{"formula": "BiInSe", "sg": "Pnma, #62", "case": "(001) surface plane", "xc": "band alignment in G0W0 (on r²SCAN's bands)", "ionisation energy by G0W0 [eV]": 5.91, "electron affinity by G0W0 [eV]": 4.80}
{"formula": "gahnite (ZnAl2O4)", "case": "(110) surface plane", "xc": "band alignment in G0W0 (on r²SCAN's bands)", "ionisation energy by G0W0 [eV]": 8.67, "electron affinity by G0W0 [eV]": 1.41}
{"formula": "CsGaS2-mC16", "case": "(010) surface plane", "xc": "band alignment in G0W0 (on r²SCAN's bands)", "ionisation energy by G0W0 [eV]": 6.23, "electron affinity by G0W0 at the most stable face [eV]": 1.02}
{"formula": "Rb2SnAs2Se6", "sg": "P-3, #147", "case": "(0001) surface plane", "xc": "band alignment in G0W0 (on r²SCAN's bands)", "ionisation energy by G0W0 [eV]": 4.64, "electron affinity by G0W0 at the most stable face [eV]": 3.19}
{"formula": "HgGa2Te2", "sg": "R-3m, #166", "case": "(0001) surface plane", "xc": "band alignment in G0W0 (on r²SCAN's bands)", "ionisation energy by G0W0 [eV]": 5.50, "electron affinity by G0W0 [eV]": 4.34, "barrier for holes from GaAs by G0W0 at the most stable face [eV]": -0.24, "limiting barrier from GaAs by G0W0 [eV]": -0.24, "barrier for electrons from GaAs by G0W0 at the most stable face [eV]": -0.17}
{"formula": "Hg2Sb3Cl", "sg": "C2/c", "case": "(110) surface", "xc": "band alignment in G0W0 (on r²SCAN's bands)", "ionisation energy by G0W0 [eV]": 5.73, "electron affinity by G0W0 at the most stable face [eV]": 4.63}
{"formula": "CsBiCdTe3", "sg": "Cmcm, #63", "case": "(100) surface plane", "xc": "band alignment in G0W0 (on r²SCAN's bands)", "remark": "a learned potential puts a cut that couldn't be used 0.05 J/m² lower", "ionisation energy by G0W0 [eV]": 5.63, "electron affinity by G0W0 [eV]": 4.11}
{"formula": "Zn3Te2Se", "sg": "Cc, #9", "case": "(010) surface plane", "xc": "band alignment in G0W0 (on r²SCAN's bands)", "ionisation energy by G0W0 [eV]": 6.33, "electron affinity by G0W0 at the most stable face [eV]": 3.85}
{"formula": "scheelite-type CaMoO4", "case": "(001) surface plane", "xc": "band alignment in G0W0 (on r²SCAN's bands)", "ionisation energy by G0W0 [eV]": 8.86, "electron affinity by G0W0 at the most stable face [eV]": 3.18}
{"formula": "BiSb3S6", "sg": "Pmc21, #26", "case": "(001) surface plane", "xc": "band alignment in G0W0 (on r²SCAN's bands)", "remark": "from the mean of two unlike faces", "ionisation energy by G0W0 [eV]": 6.22, "electron affinity by G0W0 at the most stable face [eV]": 4.38}
{"formula": "Zn3P2S8", "sg": "P-4n2, #118", "case": "(111) surface plane", "xc": "band alignment in G0W0 (on r²SCAN's bands)", "ionisation energy by G0W0 [eV]": 7.30, "electron affinity by G0W0 at the most stable face [eV]": 3.26}
{"formula": "BaMg2P2", "sg": "P-3m1, #164", "case": "(11-20) surface plane, atoms: as cut", "xc": "band alignment in G0W0 (on r²SCAN's bands)", "ionisation energy by G0W0 [eV]": 4.99, "electron affinity by G0W0 [eV]": 2.85}